{"compound": "ordered Mg0.5Cd0.5S", "space_group": "#123", "system": "at 12 GPa", "method": "HSE", "calculated energy band gap [eV]": 1.17}
{"compound": "Nb6PdGa", "space_group": "#143", "method": "MACE-MPA-0 (machine-learned potential)", "G_Hill [GPa]": 64.96, "Young's modulus (Voigt–Reuss–Hill average) [GPa]": 169.7, "highest Γ-point phonon frequency of the simulation cell [cm⁻¹]": 192.9, "total-energy difference E − E(ordered Pm-3) [meV per atom]": -11.25, "Poisson's ratio from the Hill-averaged bulk and shear moduli": 0.306, "polycrystalline longitudinal elastic wave velocity vl [km/s]": 5.171}
{"compound": "Ta2AuNiCu2In2", "space_group": "#115", "method": "HSE", "calculated energy band gap [eV]": 0.00}
{"compound": "BaSr2CaMg4Co4Cd8", "space_group": "I4/mmm", "method": "GGA-PBEsol", "DOS near EF (about ±0.4 eV) [states/eV per atom]": 0.613}
{"compound": "Pt2Ge2TeSe", "space_group": "P21", "system": "-1% uniaxial strain along [010]", "method": "GW (G₀W₀@HSE06)", "calculated energy band gap [eV]": 0.95}
{"compound": "C6H4Br2O2S", "space_group": "#7", "method": "rVV10", "remark": "doubtful", "electron band mass [m₀]": 0.93}
{"compound": "Mn2Pt3Al", "space_group": "P4mm", "method": "GGA-PBEsol", "volume per atom [Å³ per atom]": 14.5}
{"compound": "In4GaPSb4", "space_group": "R3m", "method": "HSE", "calculated energy band gap [eV]": 0.00}
{"compound": "C12H30I4N2", "space_group": "#12", "system": "at 1.5 GPa", "method": "HSE", "calculated energy band gap [eV]": 2.84}
{"compound": "TiFe3Ga2", "space_group": "#123", "method": "r²SCAN", "remark": "doubtful: it relaxed to a cell whose proportions differ from the given one's by over 8%", "DOS near EF (about ±0.2 eV) [states/eV per atom]": 0.663, "spin polarisation in the vicinity of the Fermi level [%]": -37.47, "maximum local spin moment [μB]": 2.489}
{"compound": "PtCuGaIn", "space_group": "F-43m", "method": "MACE-MPA-0 (machine-learned potential)", "remark": "without LO-TO splitting", "ω_max(Γ) [cm⁻¹]": 151}
{"compound": "LiMnBiO", "space_group": "#51", "method": "GGA-PBEsol", "volume per atom [Å³ per atom]": 16.8}